We ran a mean-field microkinetic model on optB88-vdW//rev-vdW-DF2 (worse than guessing on published processes) on thermal ALD of Rh on Rh(111) from RhH(PF3)4, then N2O (doses: 10 Pa for 2 s then 100 Pa for 10 s, with 5 s purges) (remark: this model missed its lab check; unlimited, CVD-like growth from an endless supply of gas; not yet steady) and found that its net Rh growth per cycle (100 °C) is 2.9 atoms/nm².